PET-OMAD-S+D3(BJ) (machine-learned potential) predicts that HgSe (mercury(II) selenide) (space group #62) ((100) biaxial strain, ε = -1.5%) (remark: doubtful: it relaxed to a cell whose proportions differ from the given one's by over 8%) has a lowest optical phonon at the zone centre (negative if imaginary) of 19.03 cm⁻¹. DFT-LDA gives Al1 Ga3 N3 P1 (space group #156) a density of states within about 0.2 eV of the Fermi level of 0.058 states/eV per atom. r2SCAN+rVV10+SOC predicts that Ir1 Ta1 Ti2 (space group #131) has a density of states within about 0.2 eV of the Fermi level of 0.961 states/eV per atom. revM06 predicts that Bi1 Li1 O2 (space group #15) has a theoretical band gap of 4.3 eV. PET-OMAD-S (machine-learned potential) predicts that Cd1 Mg1 Te3 Zn1 (space group #160) has a shear modulus (Hill average) of 14.62 GPa, a Young's modulus (Hill average) of 39.12 GPa, an elastic constant C11 of 59.44 GPa, an elastic constant C12 of 31.16 GPa, an elastic constant C13 of 26.73 GPa and an elastic constant C33 of 73.32 GPa. HSE06 hybrid DFT gives Ge1 Ni1 Sr1 (space group #129) a theoretical band gap of 0.0 eV. r2SCAN meta-GGA gives Na2 Pt1 S2 (space group #71) (remark: without LO-TO splitting) a highest zone-center phonon of 356 cm⁻¹. mBJ predicts that ordered Mg<sub>0.75</sub>Zn<sub>0.25</sub>O (space group #65) ((001) biaxial strain, ε<sub>∥</sub> = +2%, ε<sub>⊥</sub> = 0) has a theoretical smallest direct gap of 5.091 eV.